{"compound": "α-quartz SiO2(10-10) with 7.6 vicinal silanols per nm²", "system": "surface O atom (bonded to Si, and to Hf of the adsorbate; 0.5 Å below the adsorbate-free surface's top heavy atom) beside the adsorbed product of the step O-H* + HfCl4 → O-HfCl3* + HCl, coverage 0.76 per nm²", "method": "r²SCAN on r²SCAN+rVV10 geometries", "remark": "the product may have lower forms", "Q_Bader of O (ground state) [e]": -1.45, "q_Bader(O) with the core hole (hole charge included) [e]": -0.83}